Calculations on Ag at the Σ13 (510) symmetric tilt grain boundary about [001] in bcc Mo (substituting for Mo 2.2 Å from the boundary plane, one solute atom per 0.76 nm²) with DFT (r2SCAN) (remark: this method missed its lab check) yield an energy change on moving the solute from a substitutional site in bulk Mo to the segregation site of -0.70 eV.